Computed values

r2SCAN run on Ru7U4Ge6 in Im-3m, no. 229 finished: calculated energy gap including spin-orbit interaction = 0.00 eV